Relaxed structures from a DFT study of Ir on Hf's site at the I2 stacking fault on (0001) in Hf (P63/mmc)

They can include metastable forms and reference structures, such as a clean host or a free molecule. Learned potentials proposed many of the starting structures, and made any amorphous part.

A guest at one site (Hf119Ir), relaxed in r2SCAN:
120
Lattice="9.5955 -5.54 0 0 11.08 0 -1.5993 -0.9233 25.3368" pbc="T T T"
Hf 1.583 -0.879 2.434
Hf 0.006 1.768 2.358
Hf 8.023 4.663 2.434
Hf 6.378 -3.685 2.486
Hf 4.782 -0.914 2.462
Hf 8.006 -0.933 2.456
Hf 3.228 1.856 2.486
Hf 6.415 1.857 2.471
Hf 1.6 4.607 2.456
Hf 4.825 4.627 2.462
Hf 0.006 7.37 2.471
Hf 3.192 7.397 2.472
Hf 0.005 0.028 4.915
Hf 4.8 -2.765 4.991
Hf 8.021 -2.777 4.961
Hf 3.204 -0.004 4.985
Hf 6.402 -0.002 4.973
Hf 1.583 2.763 4.961
Hf 4.802 2.775 4.991
Hf 8.004 2.787 4.973
Hf 3.201 5.538 4.973
Hf 6.399 5.536 4.985
Hf 0.004 5.552 4.983
Hf 1.599 8.327 4.974
Hf 6.407 -3.688 7.519
Hf 1.605 -0.923 7.521
Hf 4.804 -0.916 7.523
Hf 8 -0.924 7.514
Hf 6.407 1.85 7.515
Hf 0.006 1.85 7.506
Hf 3.199 1.852 7.518
Hf 1.606 4.615 7.514
Hf 4.803 4.623 7.523
Hf 8.002 4.618 7.52
Hf 0.006 7.394 7.523
Hf 3.199 7.39 7.516
Hf 4.802 -2.768 10.068
Hf 8.001 -2.767 10.065
Hf 0.003 0.005 10.055
Hf 3.202 0.004 10.068
Hf 6.404 0.004 10.067
Hf 1.604 2.774 10.065
Hf 4.8 2.772 10.068
Hf 7.999 2.774 10.067
Hf 0.004 5.544 10.067
Hf 3.2 5.544 10.067
Hf 6.402 5.544 10.068
Hf 1.604 8.315 10.068
Hf 8.001 -4.614 12.641
Hf 3.206 -1.843 12.641
Hf 6.403 -1.842 12.639
Hf 1.605 0.928 12.637
Hf 4.803 0.927 12.639
Hf 8.002 0.925 12.638
Hf 0.005 3.699 12.638
Hf 3.202 3.697 12.639
Hf 6.402 3.698 12.638
Hf 1.605 6.466 12.64
Hf 4.802 6.468 12.638
Hf 0.003 9.24 12.638
Hf 6.4 -3.69 15.19
Hf 1.6 -0.919 15.189
Hf 4.806 -0.919 15.191
Hf 8 -0.921 15.188
Hf 3.201 1.846 15.189
Hf 0.005 1.851 15.19
Hf 6.4 1.852 15.189
Hf 1.599 4.62 15.191
Hf 4.803 4.62 15.189
Hf 8 4.619 15.197
Hf 0.004 7.394 15.188
Hf 3.204 7.386 15.189
Hf 8.002 -4.615 17.741
Hf 3.205 -1.839 17.724
Hf 6.401 -1.848 17.734
Hf 1.6 0.929 17.729
Hf 4.808 0.927 17.733
Hf 8.001 0.93 17.724
Hf 0.006 3.693 17.734
Hf 3.203 3.7 17.724
Hf 6.405 3.696 17.729
Hf 1.599 6.467 17.733
Hf 4.808 6.468 17.729
Hf 0.002 9.236 17.729
Hf 1.605 -0.928 20.244
Hf 8.001 -0.91 20.247
Hf 3.203 1.852 20.24
Hf 4.801 4.612 20.245
Hf 3.202 7.392 20.24
Hf 6.421 -3.7 20.266
Hf 4.803 -0.925 20.258
Hf -0.016 1.84 20.268
Hf 6.405 1.865 20.257
Hf 1.603 4.615 20.258
Hf 8.001 4.645 20.314
Hf -0.001 7.405 20.257
Hf 6.407 -1.857 22.783
Hf 3.183 -1.836 22.778
Hf 1.63 0.933 22.753
Hf 4.817 0.935 22.769
Hf 8.002 0.907 22.768
Hf 0.002 3.684 22.784
Hf 3.226 3.705 22.778
Hf 6.426 3.741 22.805
Hf 1.592 6.474 22.768
Hf 4.779 6.473 22.753
Hf -0.019 9.281 22.805
Hf 8.001 -4.695 22.881
Hf 3.186 -3.682 25.284
Hf 6.363 -3.719 25.284
Hf 1.547 -0.867 25.284
Hf 4.777 -0.92 25.284
Hf 0.042 1.82 25.283
Hf 6.417 1.796 25.285
Hf 3.22 1.858 25.284
Hf -1.595 4.591 25.284
Hf 1.629 4.62 25.284
Hf 4.859 4.674 25.284
Hf -0.011 7.335 25.285
Ir -1.593 9.449 25.287

A guest at one site (Hf119Ir), relaxed in r2SCAN:
120
Lattice="9.5955 -5.54 0 0 11.08 0 -1.5993 -0.9233 25.3368" pbc="T T T"
Hf 1.661 2.727 0.062
Hf 6.379 -3.715 2.476
Hf 1.574 -0.85 2.476
Hf 4.849 -0.938 2.475
Hf 8.018 -0.94 2.473
Ir 3.804 1.491 2.48
Hf -0.001 1.797 2.475
Hf 6.43 1.803 2.474
Hf 1.637 4.635 2.475
Hf 4.717 4.595 2.476
Hf 7.975 4.603 2.474
Hf 0.007 7.406 2.476
Hf 3.195 7.405 2.474
Hf 1.666 2.726 4.872
Hf 4.791 -2.759 4.991
Hf 8.002 -2.774 4.975
Hf -0.026 -0.021 5.003
Hf 3.17 0.037 4.954
Hf 6.409 -0.014 4.991
Hf 4.746 2.766 4.953
Hf 7.977 2.76 4.991
Hf 0.002 5.527 4.976
Hf 6.375 5.523 4.981
Hf 3.197 5.563 5.004
Hf 1.597 8.327 4.98
Hf 3.17 1.858 7.447
Hf 6.397 -3.699 7.509
Hf 1.6 -0.931 7.52
Hf 4.784 -0.915 7.51
Hf 7.981 -0.919 7.518
Hf 6.38 1.847 7.509
Hf 0.015 1.858 7.496
Hf 1.593 4.591 7.498
Hf 4.801 4.614 7.52
Hf 7.987 4.615 7.525
Hf 0 7.383 7.51
Hf 3.191 7.387 7.525
Hf 1.594 2.767 10.048
Hf 4.794 -2.772 10.058
Hf 7.992 -2.775 10.058
Hf -0.009 0 10.061
Hf 3.194 -0.005 10.067
Hf 6.394 -0.004 10.068
Hf 4.795 2.767 10.066
Hf 7.991 2.765 10.059
Hf -0.003 5.537 10.058
Hf 3.189 5.539 10.062
Hf 6.392 5.54 10.068
Hf 1.592 8.305 10.068
Hf 7.994 -4.617 12.634
Hf 6.393 -1.85 12.63
Hf 3.196 -1.845 12.633
Hf 1.595 0.922 12.628
Hf 4.795 0.92 12.632
Hf 7.993 0.922 12.633
Hf -0.002 3.689 12.631
Hf 3.194 3.69 12.629
Hf 6.391 3.688 12.632
Hf 1.594 6.46 12.634
Hf 4.791 6.46 12.635
Hf -0.005 9.233 12.634
Hf 6.391 -3.696 15.184
Hf 1.593 -0.924 15.181
Hf 4.794 -0.928 15.183
Hf 7.99 -0.927 15.182
Hf -0.006 1.844 15.184
Hf 3.192 1.843 15.179
Hf 6.392 1.844 15.184
Hf 1.592 4.614 15.18
Hf 4.791 4.613 15.183
Hf 7.989 4.614 15.183
Hf -0.006 7.385 15.184
Hf 3.191 7.384 15.184
Hf 7.991 -4.619 17.726
Hf 3.191 -1.848 17.724
Hf 6.394 -1.849 17.724
Hf 1.595 0.922 17.733
Hf 4.792 0.924 17.725
Hf 7.989 0.919 17.726
Hf -0.006 3.693 17.726
Hf 3.193 3.69 17.723
Hf 6.396 3.691 17.724
Hf 1.597 6.459 17.724
Hf 4.794 6.465 17.726
Hf -0.004 9.234 17.724
Hf 1.595 -0.924 20.246
Hf 4.789 -0.924 20.242
Hf 3.192 1.842 20.246
Hf 1.59 4.611 20.246
Hf 4.789 4.617 20.242
Hf 7.991 4.618 20.247
Hf -0.009 7.385 20.242
Hf 6.395 -3.699 20.252
Hf 7.995 -0.927 20.252
Hf -0.005 1.843 20.257
Hf 6.389 1.84 20.252
Hf 3.195 7.388 20.252
Hf 8.01 -4.605 22.796
Hf 3.182 -1.836 22.785
Hf 6.384 -1.843 22.775
Hf 1.572 0.934 22.842
Hf 4.778 0.926 22.785
Hf 7.995 0.919 22.787
Hf -0.006 3.669 22.796
Hf 3.202 3.689 22.773
Hf 6.39 3.693 22.768
Hf 1.593 6.464 22.768
Hf 4.798 6.461 22.786
Hf 0.002 9.227 22.773
Hf 3.193 -3.68 25.288
Hf 6.405 -3.7 25.302
Hf 1.567 -0.884 25.326
Hf 4.808 -0.936 25.287
Hf 3.142 1.847 25.326
Hf 6.377 1.836 25.289
Hf -1.594 4.605 25.302
Hf 1.601 4.638 25.272
Hf 4.774 4.599 25.297
Hf 7.973 4.596 25.272
Hf -0.002 7.407 25.297

A guest at one site (Hf119Ir), relaxed in r2SCAN:
120
Lattice="9.5955 -5.54 0 0 11.08 0 -1.5993 -0.9233 25.3368" pbc="T T T"
Hf 6.408 -3.685 2.49
Hf 1.625 -0.902 2.495
Hf 4.805 -0.92 2.483
Hf 8.015 -0.913 2.474
Hf 0.031 1.859 2.495
Hf 6.393 1.869 2.505
Hf 1.605 4.622 2.483
Hf 4.815 4.602 2.505
Hf 8.02 4.631 2.474
Hf 0.012 7.392 2.49
Hf 3.217 7.398 2.474
Hf 3.235 1.868 2.554
Hf 8.021 -2.767 4.994
Hf 4.807 -2.746 5.008
Hf -0.012 -0.007 4.992
Hf 3.235 0.048 5.039
Hf 6.432 -0.015 4.979
Hf 1.659 2.777 5.039
Hf 8.004 2.78 5
Hf 0.026 5.536 5.008
Hf 6.409 5.542 5
Hf 3.203 5.578 4.979
Hf 1.614 8.33 4.994
Hf 4.744 2.739 5.129
Hf 6.408 -3.66 7.526
Hf 1.568 -0.91 7.521
Hf 8.043 -0.934 7.535
Hf 4.847 -0.833 7.529
Hf -0.004 1.813 7.521
Hf 6.448 1.8 7.506
Hf 1.702 4.615 7.529
Hf 7.979 4.607 7.528
Hf 4.782 4.685 7.506
Hf 0.034 7.38 7.526
Hf 3.212 7.433 7.535
Ir 2.642 1.526 7.622
Hf 4.729 2.73 9.884
Hf 3.203 -0.005 10.024
Hf 1.597 2.777 10.024
Hf 8.019 -2.782 10.076
Hf 4.809 -2.744 10.063
Hf -0.026 -0.014 10.077
Hf 6.439 -0.01 10.077
Hf 7.986 2.754 10.051
Hf 0.028 5.537 10.063
Hf 6.377 5.54 10.051
Hf 3.211 5.582 10.077
Hf 1.6 8.336 10.076
Hf 7.991 -4.621 12.634
Hf 3.207 -1.826 12.612
Hf 6.401 -1.843 12.642
Hf 1.609 0.929 12.584
Hf 4.794 0.939 12.572
Hf 8.017 0.929 12.638
Hf 0.021 3.691 12.612
Hf 3.209 3.683 12.572
Hf 6.372 3.679 12.558
Hf 1.604 6.465 12.642
Hf 4.813 6.479 12.638
Hf -0.007 9.232 12.634
Hf 3.201 1.849 15.146
Hf 6.404 -3.686 15.184
Hf 1.599 -0.917 15.167
Hf 4.803 -0.909 15.163
Hf 8.008 -0.923 15.176
Hf 0.005 1.843 15.167
Hf 6.395 1.854 15.154
Hf 1.614 4.615 15.163
Hf 4.803 4.612 15.154
Hf 7.981 4.608 15.16
Hf 0.009 7.389 15.184
Hf 3.205 7.397 15.176
Hf 8.007 -4.614 17.708
Hf 3.208 -1.841 17.705
Hf 6.405 -1.84 17.712
Hf 1.611 0.931 17.703
Hf 4.805 0.932 17.702
Hf 8 0.929 17.71
Hf 0.009 3.699 17.705
Hf 3.209 3.696 17.702
Hf 6.405 3.698 17.7
Hf 1.609 6.467 17.712
Hf 4.805 6.465 17.71
Hf 0.007 9.242 17.708
Hf 6.406 -3.688 20.234
Hf 1.607 -0.917 20.23
Hf 4.807 -0.916 20.23
Hf 8.005 -0.918 20.234
Hf 0.009 1.851 20.23
Hf 3.207 1.852 20.233
Hf 6.404 1.852 20.23
Hf 1.61 4.621 20.23
Hf 4.806 4.621 20.23
Hf 8.002 4.621 20.231
Hf 0.009 7.392 20.234
Hf 3.207 7.392 20.234
Hf 8.01 -4.607 22.767
Hf 3.209 -1.837 22.765
Hf 6.405 -1.841 22.768
Hf 1.611 0.93 22.776
Hf 4.81 0.931 22.768
Hf 8.007 0.934 22.768
Hf 0.013 3.698 22.765
Hf 3.211 3.7 22.768
Hf 6.408 3.7 22.765
Hf 1.608 6.468 22.768
Hf 4.812 6.468 22.768
Hf 0.015 9.241 22.767
Hf 3.214 -3.684 25.285
Hf 6.413 -3.692 25.295
Hf -1.584 -0.914 25.285
Hf 1.609 -0.914 25.292
Hf 4.807 -0.911 25.291
Hf 6.405 1.849 25.293
Hf 0.013 1.851 25.292
Hf 3.209 1.853 25.306
Hf -1.584 4.626 25.285
Hf 1.614 4.619 25.291
Hf 4.804 4.622 25.293
Hf 0.009 7.4 25.295

A guest at one site (Hf119Ir), relaxed in r2SCAN:
120
Lattice="9.5955 -5.54 0 0 11.08 0 -1.5993 -0.9233 25.3368" pbc="T T T"
Hf 6.417 -3.702 2.492
Hf 1.612 -0.927 2.475
Hf 4.812 -0.928 2.489
Hf 8.008 -0.934 2.491
Hf 0.013 1.843 2.484
Hf 3.212 1.841 2.476
Hf 6.414 1.838 2.484
Hf 1.618 4.611 2.485
Hf 4.816 4.618 2.491
Hf 8.009 4.612 2.484
Hf 0.015 7.384 2.477
Hf 3.213 7.382 2.488
Hf 4.824 -2.783 5.016
Hf 8.019 -2.782 5.019
Hf 3.211 -0.013 5.008
Hf 6.412 -0.004 5.014
Hf 1.612 2.763 5.006
Hf 4.815 2.767 4.993
Hf 8.01 2.765 5.005
Hf 0.014 5.529 4.992
Hf 3.212 5.533 5.014
Hf 6.421 5.528 5.02
Hf 1.619 8.308 5.008
Hf 0.025 -0.013 5.051
Hf 1.6 -0.92 7.516
Hf 8.018 -0.928 7.548
Hf 3.237 1.855 7.508
Hf 6.417 1.864 7.543
Hf 1.598 4.596 7.544
Hf 4.817 4.605 7.549
Hf 0.015 7.354 7.508
Hf 6.413 -3.699 7.559
Hf 4.81 -0.935 7.552
Hf 0.064 1.781 7.57
Hf 8.089 4.596 7.571
Hf 3.218 7.386 7.552
Ir -0.597 0.357 9.976
Hf 4.779 -2.759 10.105
Hf 7.965 -2.722 10.07
Hf 3.161 0.007 10.064
Hf 6.381 0.037 10.08
Hf 1.583 2.776 10.064
Hf 4.774 2.764 10.083
Hf 7.982 2.777 10.062
Hf 3.161 5.535 10.08
Hf 6.345 5.543 10.068
Hf -0.007 5.564 10.082
Hf 1.577 8.335 10.062
Hf 8.031 -4.634 12.551
Hf 6.407 -1.843 12.64
Hf 1.597 0.908 12.62
Hf 4.765 0.909 12.636
Hf 7.987 0.982 12.616
Hf 3.145 3.676 12.616
Hf 1.598 6.504 12.635
Hf 4.803 6.457 12.64
Hf 0.014 9.25 12.619
Hf 3.213 -1.852 12.662
Hf 6.344 3.681 12.654
Hf -0.013 3.75 12.654
Hf 1.589 -0.915 15.15
Hf -0.007 1.849 15.129
Hf 7.992 4.624 15.128
Hf 6.409 -3.698 15.159
Hf 4.796 -0.923 15.186
Hf 7.993 -0.905 15.187
Hf 3.174 1.841 15.154
Hf 6.39 1.846 15.182
Hf 1.597 4.626 15.182
Hf 4.782 4.612 15.187
Hf -0.006 7.412 15.153
Hf 3.198 7.391 15.186
Hf 8.002 -4.617 17.695
Hf 3.195 -1.841 17.718
Hf 6.399 -1.847 17.709
Hf 1.597 0.926 17.709
Hf 4.8 0.928 17.713
Hf 7.999 0.926 17.71
Hf 0.002 3.69 17.711
Hf 3.201 3.696 17.71
Hf 6.404 3.699 17.712
Hf 1.599 6.465 17.713
Hf 4.802 6.467 17.709
Hf 0 9.239 17.71
Hf 6.403 -3.695 20.23
Hf 1.602 -0.922 20.231
Hf 4.802 -0.924 20.234
Hf 8.001 -0.924 20.233
Hf 0.003 1.846 20.228
Hf 3.2 1.846 20.229
Hf 6.4 1.847 20.233
Hf 1.602 4.616 20.234
Hf 4.801 4.615 20.234
Hf 8 4.618 20.227
Hf 0.003 7.388 20.23
Hf 3.202 7.386 20.231
Hf 8.004 -4.619 22.763
Hf 3.207 -1.849 22.768
Hf 6.406 -1.848 22.765
Hf 1.609 0.923 22.763
Hf 4.805 0.922 22.766
Hf 8.005 0.921 22.764
Hf 0.008 3.692 22.766
Hf 3.208 3.692 22.766
Hf 6.407 3.694 22.765
Hf 1.609 6.463 22.766
Hf 4.805 6.463 22.765
Hf 0.007 9.232 22.765
Hf 6.407 -3.698 25.289
Hf -1.589 -0.927 25.297
Hf 1.612 -0.927 25.289
Hf 4.808 -0.929 25.291
Hf 0.01 1.842 25.29
Hf 3.209 1.844 25.288
Hf 6.407 1.845 25.289
Hf -1.591 4.612 25.288
Hf 1.611 4.615 25.29
Hf 4.809 4.613 25.29
Hf 0.011 7.381 25.288
Hf 3.209 7.382 25.292
